Calculated properties

crystal  symmetry  functional  remark  electron effective mass [m_0]
Ba₄SeTe₃  Pmmm  r²SCAN  doubtful  0.39
CaPdO₃  Cmcm  PBEsol  -  0.96
TaNb2Te6H3  Cm  HSE06+D3(BJ)  doubtful  0.37
Sr₃As₂P  P6̄2m  r²SCAN+rVV10  -  0.21
NaGaP2Se3S3  P1  r²SCAN+D3(BJ)  -  0.40
Ba₂SrZnS₄  Cmmm  LDA  -  0.21
Ba₂Se₃S  P1  r²SCAN  doubtful  0.23
CsGaCl3  P-1  PBEsol  -  0.92
RbCa₂BO₃Br₂  R32  r²SCAN  -  0.52
Cd₂SiGePAs₃  P1  LDA  doubtful: the gap is so narrow that the bands may be inverted  0.03
BeZnI2Br2  C2  rVV10  -  0.39
Sr₂AlGa₃S₄Se₄  Pm  r²SCAN  -  0.50
Ga5PSb4  I-4  LMBJ  -  0.07
Ag₄SrPbO₄  C2  AM05  -  0.67
HgSbO₂I  P2₁/m  PBEsol  -  1.18
BeZn₄S₅  I4̄m2  AM05  -  0.21